Simulation summary

Task: estimate the r2SCAN ΔSCF on r2SCAN+rVV10 geometries result for a Xe atom (bonded to La of the surface) of reacted XeF2 (split into Xe (on La) and 2 × F (on La)) on hexagonal La₂O₃ with a bare (0001) surface (surface coverage 0.83 nm⁻²) (remark: not checked against measurements; other products may be lower).
Answer: initial-state part of the Xe 3d5/2 shift (relative to Xe bonded to 2 F in gaseous XeF2) -2.49 eV